DFT results

1. reaction cyclo[C(CH2CH3)CH2CH2CH2CH]* → cyclo[C(CH2CH3)CH2CH2CHCH]* + H* on Ni/Si-terminated NiSi(010) (axes b < a < c): harmonic transition-state theory on r2SCAN+rVV10//rev-vdW-DF2 (remark: the same calculation in rev-vdW-DF2 missed its lab check on barriers) log10 k_f(200 °C) in s⁻¹ 0.5, log10 k_f(300 °C) in s⁻¹ 2.7, log10 k_f(400 °C) in s⁻¹ 4.2, log10 of the reverse reaction rate per site in s⁻¹ at unit coverages and 300 °C 3.9, base-10 logarithm of the reactive sticking coefficient at 300 °C 0.0